Computed values

Al4P2AsSb (R3m, No. 160) (+3% biaxial strain in the (0001) plane) was studied in r2SCAN+D3(BJ), where its strain energy Es equals 20.75 meV/atom and its average in-plane stress (σxx + σyy)/2 (tensile > 0) equals 4.645 GPa. Within r2SCAN, PbSn2ZnS4 (Cm, No. 8) (+3% biaxial strain in the (100) plane) is found to have a strain energy Es of 6.605 meV/atom and an average in-plane stress (σxx + σyy)/2 (tensile > 0) of 1.327 GPa. K2InBiCl6 (R3, No. 146) (+1.12% shear strain between [11-20] and [0001]) was studied in PET-MAD-S 1.6 (machine-learned potential), where its strain energy Es equals 0.132 meV/atom and its stress in shear equals 0.100 GPa. Within Stillinger-Weber (force field), wurtzite zinc telluride (P63mc, No. 186) (+3.6% shear strain between [11-20] and [0001]) is found to have a strain energy Es of 2.143 meV/atom and a stress in shear of 0.679 GPa. Ca3AlGa2Si2NbO14 (C2) (+0.5% uniaxial strain along [100]) was studied in r2SCAN, where its strain energy Es equals 0.111 meV/atom and its tension-positive uniaxial stress equals 0.589 GPa. Within SevenNet-l3i5 (machine-learned potential), SnGeSi (P3m1, No. 156) (-2% biaxial strain in the (0001) plane) is found to have a strain energy Es of 6.833 meV/atom and an average in-plane stress (σxx + σyy)/2 (tensile > 0) of -2.185 GPa. Within PBEsol, Cs3F2Br (P-3m1) (-1.5% biaxial strain in the (10-10) plane) is found to have a strain energy Es of 1.243 meV/atom and an average in-plane stress (σxx + σyy)/2 (tensile > 0) of -0.422 GPa. CaN2Cl2 (C2/m) (+2.4% biaxial strain in the (001) plane) was studied in MACE-MPA-0+D3(BJ) (machine-learned potential), where its strain energy Es equals 2.221 meV/atom and its average in-plane stress (σxx + σyy)/2 (tensile > 0) equals 0.554 GPa. Within r2SCAN, baddeleyite-type TaNO (+1.6% biaxial strain in the (010) plane) is found to have a strain energy Es of 8.888 meV/atom and an average in-plane stress (σxx + σyy)/2 (tensile > 0) of 8.163 GPa. Within PBEsol, C54-titanium disilicide (+2.4% uniaxial strain along [001], other dimensions held) (remark: doubtful) is found to have a strain energy Es of 9.653 meV/atom. CuAgHgSnS4 (I-4, No. 82) (+2.25% biaxial strain in the (001) plane) was studied in LDA, where its strain energy Es equals 4.094 meV/atom and its average in-plane stress (σxx + σyy)/2 (tensile > 0) equals 1.339 GPa. B3P2Sb (P3m1, No. 156) (+1% biaxial strain in the (0001) plane) was studied in PBEsol, where its strain energy Es equals 2.925 meV/atom and its average in-plane stress (σxx + σyy)/2 (tensile > 0) equals 3.426 GPa. 2H-carborundum (P63mc, No. 186) (+0.8% uniaxial strain along [1-100]) was studied in PET-OMat-S (machine-learned potential), where its strain energy Es equals 0.993 meV/atom and its tension-positive uniaxial stress equals 3.740 GPa. 2H-copper(I) aluminate (-4.5% uniaxial strain along [1-100]) was studied in LDA, where its strain energy Es equals 19.25 meV/atom and its tension-positive uniaxial stress equals -14.07 GPa. BaSrCa2O2Te2 (P3m1, No. 156) (+3.6% biaxial strain in the (0001) plane) was studied in r2SCAN, where its strain energy Es equals 11.77 meV/atom and its average in-plane stress (σxx + σyy)/2 (tensile > 0) equals 1.667 GPa. Within rVV10, BeSe (P4/nmm) (-1% uniaxial strain along [100]) is found to have a strain energy Es of 0.731 meV/atom and a tension-positive uniaxial stress of -1.222 GPa.